Computed values

H4MnO2BrCl (space group Cm, no. 8) was studied in r²SCAN (remark: not the ground state), where its mean Cl–neighbor distance (2 nearest neighbors) equals 2.308 angstrom and its mean Br–neighbor distance (2 nearest neighbors) equals 2.295 angstrom.

ZrHfBrCl5 (space group Cm, no. 8) was studied in rev-vdW-DF2, where its mean Cl–neighbor distance (2 nearest neighbors) equals 2.535 angstrom and its mean Br–neighbor distance (2 nearest neighbors) equals 2.673 angstrom.

Cs2Pb2Br3Cl3 (space group Fmmm, no. 69) was studied in GGA-PBEsol, where its mean Cl–neighbor distance (2 nearest neighbors) equals 2.802 angstrom.

Cs2PbSnBr3Cl3 (space group Cmmm, no. 65) was studied in GGA-PBEsol, where its mean Cl–neighbor distance (2 nearest neighbors) equals 2.799 angstrom.